DFT results

Q: What does DFT-r2SCAN give for an In atom (bonded to 5 O; 2.55 Å from the defect) at interstitial H (charge -1; as a hydroxyl; nearest metals Ga at 2.4 Å, Zn at 2.4 Å, In at 2.5 Å, In at 2.8 Å and Ga at 3.3 Å) in amorphous InGaZnO4 cooled from the melt at 3 K/ps (remark: such values missed their lab check, which had only other elements; a learned potential made the glass; it may ionize in a larger cell; metals trap two of the electrons, and in HSE06 such forms are almost never as stable as charge +1; includes a lasting rearrangement of the glass)?
A: The ¹¹⁵In NMR quadrupolar coupling parameter C_Q is -195 MHz and the asymmetry parameter of the nuclear quadrupole interaction is 0.50.

Task: estimate the r2SCAN with semicore states result for an In atom (bonded to 6 O at 2.15 to 2.33 Å) in indium zinc oxide (amorphous, 5 In per 1 Zn) (pristine structure from quench run 6) (remark: such values missed their lab check, which had only other elements; a learned potential made the glass).
Answer: ¹¹⁵In NMR quadrupolar coupling parameter C_Q 100 MHz

Q: What does HSE06 on r2SCAN geometries give for an In atom (with a share of the trapped electrons; neighbours O at 2.07, 2.12 and 2.22 Å; nearest metal In at 2.86 Å; 3.28 Å from the defect) at interstitial H (charge -1; as a hydroxyl; nearest metals In at 2.6 Å, In at 2.6 Å, In at 2.8 Å, In at 2.9 Å and In at 3.3 Å) in amorphous In-Ga oxide (In:Ga = 2:1) (remark: such values missed their lab check, which had only other elements; a learned potential made the glass; metals trap two of the electrons, and in HSE06 such forms are almost never as stable as charge +1)?
A: The ¹¹⁵In NMR quadrupolar coupling parameter C_Q is 245 MHz and the asymmetry parameter of the nuclear quadrupole interaction is 0.80.

Task: estimate the HSE06 on r2SCAN geometries result for an In atom (bonded to 6 O; to 5 O without the defect; 3.68 Å from the defect) at interstitial H (charge -1; as H on metal; nearest metals In at 1.9 Å, In at 1.9 Å, In at 2.5 Å, In at 3.1 Å and In at 3.4 Å) in amorphous In-Zn oxide (In:Zn = 2:1) (remark: such values missed their lab check, which had only other elements; a learned potential made the glass; the structure isn't a minimum in HSE06; usually not the lowest form at this charge; includes a lasting rearrangement of the glass; the sign means little, as η is near 1).
Answer: ¹¹⁵In NMR quadrupolar coupling parameter C_Q -135 MHz